Task: estimate the ωB97M-V/SMD//B3LYP-D4 with no outer waters result for the aqueous conversion of [Sn(HSO4)(H2O)4]⁺ (roughly square pyramidal, singlet, ligand bound by 1 sulfuryl O, protonated at sulfuryl O) to [Sn(HSO4)(H2O)3]⁺ (seesaw, singlet, ligand bound by 1 sulfuryl O, protonated at sulfuryl O) (balanced by liquid water; ligand, in any protonation state: sulfate) (remark: not checked against measurements).
Answer: standard Gibbs energy change at 25 °C -8.1 kJ/mol

Task: estimate the PBE0-D3(BJ)/SMD//B3LYP-D4 with no outer waters result for the aqueous conversion of [Mn(C10H12N2O8)(H2O)]²⁻ (pentagonal bipyramidal, sextet, ligand bound by 2 amine N and 4 carboxyl O) to [Mn(C10H12N2O8)]²⁻ (octahedral, sextet, ligand bound by 2 amine N and 4 carboxyl O) (balanced by liquid water; ligand, in any protonation state: ethylenediaminetetraacetate) (remark: not checked against measurements).
Answer: standard Gibbs energy change at 25 °C -5.7 kJ/mol

Q: What does LC-ωPBE-D3(BJ)/SMD//B3LYP-D4 with no outer waters give for the aqueous conversion of [V(C6H5O7)(H2O)3] (octahedral, triplet, ligand bound by 1 alcohol O and 2 carboxyl O, protonated at carboxyl O) to [V(C6H5O7)(H2O)4] (capped trigonal prismatic, triplet, ligand bound by 1 alcohol O and 2 carboxyl O, protonated at carboxyl O) (balanced by liquid water; ligand, in any protonation state: citrate) (remark: not checked against measurements)?
A: The standard Gibbs energy change at 25 °C is 39.5 kJ/mol.

Task: estimate the ωB97M-V/SMD//B3LYP-D4 with no outer waters result for the aqueous conversion of [WOF4(H2O)]⁻ (distorted octahedral, doublet) to [WOF4]⁻ (square pyramidal, doublet) (balanced by liquid water) (remark: not checked against measurements).
Answer: standard Gibbs energy change at 25 °C 12.4 kJ/mol